Simulation summary

At the r2SCAN+rVV10 level, the etch step (*O)2SiF2 + CF3(g) → (*O)SiF2• + *OCF3 (CF3• breaking the Si-O back bond, from the O side) on SiO2 (amorphous, F coverage 4.1 nm⁻²) (at a site with one Si that starts bonded to F at 1.56, F at 1.58, O at 1.60 and O at 1.61 Å, whose 1.61 Å bond breaks, 1.45 nm² cell) (remark: this method missed its lab check on barriers; a lower path may exist; one patch of a glass that a learned potential made; one site of one small amorphous model; semilocal DFT tends to lower or remove radicals' barriers; the surface is metastable, as it has a lower form) shows an activation barrier (from the adsorbed state) of 2.45 eV, a transition-state energy (relative to the separated reactants) of 2.13 eV, a reverse barrier of 0.47 eV and an overall barrier (largest rise from any state to a later one) of 2.45 eV.
According to HSE06-D3(BJ)//r2SCAN+rVV10, the ligand transfer F* + SiBr4 → Br* + SiFBr3, which hands Br to a top Hf atom (originally bonded to 5 F and 3 O) on F-covered monoclinic HfO2(-111), 18.3 F atoms/nm² (1.31 nm² cell) (remark: r2SCAN+rVV10 missed its lab check on barriers; a higher saddle may lie on the way; a lower path may exist; the starting site has a lower form; the surface is metastable, as it has a lower form) has an activation barrier (from the adsorbed state) of 1.17 eV, a transition-state energy (relative to the separated reactants) of 0.47 eV and a reverse barrier (from the adsorbed products) of 0.54 eV.
At the r2SCAN+rVV10 level, the reaction GeCl4(g) → GeCl3* + Cl* (dissociative adsorption; GeCl3 goes to the Ge rest atom and Cl to the Ge adatom) at an adatom and the nearest rest atom (bare Ge and bare Ge) on adatom-reconstructed clean Ge(111)-2×2 (1.66 nm² cell) (remark: this method missed its lab check on barriers; the saddle may be that of another motion) shows an activation barrier (from the adsorbed state) of 0.02 eV, a transition-state energy (relative to the separated reactants) of -0.50 eV, a reverse barrier of 1.47 eV and an overall barrier (largest rise from any state to a later one) of 0.02 eV.
At the rev-vdW-DF2//r2SCAN+rVV10 level, the reaction CH3* + H* → CH2* + H2(g) (elimination from an adsorbed fragment; the group's H leaves with the other site's H) at two neighbouring atoms of a step's edge (C-CH3 and C-H) on otherwise hydrogen-covered (0001) face of 4H-SiC with bilayer steps (2.62 nm² cell) (remark: not checked against measurements; a lower path may exist; the saddle may be that of another motion) shows an activation barrier of 3.86 eV and a reverse barrier (from the adsorbed products) of 0.24 eV.